Computed values

With DFT-PBEsol, we obtain for Si$_3$C (11-20) (R3m, #160) (d$_{slab}$ = 3.4 Å) a conduction band minimum below the vacuum level of 4.18 eV. With DFT-PBE, we obtain for the (11-20) surface of Ga2NP (P3m1) (7.1 Å film) a conduction band minimum below the vacuum level of 4.31 eV. Calculations on CdSb$_2$ (100) (Pna2$_1$, #33) (d$_{slab}$ = 11.3 Å) with DFT-r2SCAN yield a conduction band minimum below the vacuum level of 3.54 eV. With DFT-PBEsol, we obtain for a sheet of BiSbTe3 (under +3% of biaxial strain in its plane) a conduction band minimum below the vacuum level of 4.73 eV. Experimentally, TiO2 (anatase, I41/amd) has an electron affinity of 3.9 eV. Calculations on anatase TiO$_2$ (110) (d$_{slab}$ = 4.0 Å) with RPBE yield a conduction band minimum below the vacuum level of 3.93 eV. Calculations on an atomically thin sheet of CrBr$_3$ (R-3, #148) (2 monolayers) with rev-vdW-DF2 yield a conduction band minimum below the vacuum level of 4.91 eV. With DFT (LDA), we obtain for a sheet of SrPbPI (R3m) (1 layer) (remark: doubtful) a conduction band minimum below the vacuum level of 5.23 eV. With HSE06@PBE, we obtain for BaNCSCl (010) (P2$_1$/m, #11) (d$_{slab}$ = 4.6 Å) a conduction band minimum below the vacuum level of 1.82 eV. With HSE06+D3(BJ), we obtain for zincblende HgSe (110) (d$_{slab}$ = 19.9 Å) a conduction band minimum below the vacuum level of 5.28 eV. Experimentally, Si3N4 (amorphous) has an electron affinity of 2 eV. With DFT (LDA), we obtain for the (0001) surface of beta-Si3N4 (P63/m) (5.9 Å film) a conduction band minimum below the vacuum level of 4.14 eV. With WC, we obtain for Cd$_2$ZnS$_2$Se (100) (Imm2, #44) (d$_{slab}$ = 6.1 Å) a conduction band minimum below the vacuum level of 3.83 eV. With HSE06@PBE, we obtain for InGa$_2$As$_3$ (010) (Cmc2$_1$, #36) (d$_{slab}$ = 10.6 Å) a conduction band minimum below the vacuum level of 3.77 eV. Calculations on CdZnSb$_4$ (110) (F222, #22) (d$_{slab}$ = 6.9 Å) with DFT-PBE yield a conduction band minimum below the vacuum level of 4.35 eV. With PBEsol+D3, we obtain for β-Ge$_3$N$_4$ (0001) (d$_{slab}$ = 7.7 Å) a conduction band minimum below the vacuum level of 5.12 eV. In experiments on AlN (P63mc), the electron affinity is 1.9 eV. With HSE06@PBE, we obtain for layered hexagonal AlN (0001) (P6$_3$/mmc, #194) (d$_{slab}$ = 8.4 Å) a conduction band minimum below the vacuum level of 1.80 eV. Calculations on a thin film exposing the (110) face of GaAs (roughly 8 Å in thickness, outermost As sites occupied by N) with revPBE yield a conduction band minimum below the vacuum level of 4.65 eV. With revPBE, we obtain for Hg$_5$Se$_2$Te$_3$ (100) (C2, #5) (d$_{slab}$ = 10.3 Å) (remark: doubtful: the cells may differ in a second way, such as a distortion that only some of them made, so their differences needn't come from the stated change) a conduction band minimum below the vacuum level of 4.03 eV. With DFT-r2SCAN, we obtain for the (001) surface of CdCl2 (Pnnm) (9.7 Å film) a conduction band minimum below the vacuum level of 4.60 eV. Calculations on marcasite-type RuTe$_2$ (010) (d$_{slab}$ = 6.4 Å) with DFT-PBE yield a conduction band minimum below the vacuum level of 4.57 eV. Calculations on a (100) slab of nadorite (PbSbO$_2$Cl) (d$_{slab}$ = 8.5 Å) with DFT-HSE06 yield a conduction band minimum below the vacuum level of 4.23 eV. Calculations on Zn$_3$SO$_2$ (110) (Cmc2$_1$, #36) (d$_{slab}$ = 10.2 Å) with DFT-PBEsol yield a conduction band minimum below the vacuum level of 4.68 eV. Calculations on a sheet of La2O2Bi2Se3S with DFT-PBE (remark: doubtful) yield a conduction band minimum below the vacuum level of 4.33 eV. In the lab, CdS (P63mc) shows an electron affinity of 4.5 eV (n-type). Calculations on the (10-10) surface of wurtzite CdS (P63mc) (14.6 Å film) with revPBE yield a conduction band minimum below the vacuum level of 4.48 eV. Calculations on Li$_2$ScInO$_4$ (100) (I-4m2, #119) (d$_{slab}$ = 8.5 Å) with DFT-PBEsol yield a conduction band minimum below the vacuum level of 2.72 eV.